Calculated properties

NbSr2N3 [C2/c]
functional: GGA-PBEsol
remark: doubtful
me*: 0.96 m_e

half-Heusler ErNiBi [F-43m]
functional: PET-OMat-S (machine-learned potential)
K0: 84 GPa

rhombohedral elemental phosphorus
functional: LDA
average DOS within approximately ±0.2 eV of the Fermi level: 0.183 states/eV per atom
mean Fermi velocity ⟨vF⟩: 6.392 10⁵ m/s

CoHf6Se2 [P-62m], uniaxial strain ε = +2.4% along [1-100]
functional: r2SCAN+rVV10
volume per atom: 18.6 Å³ per atom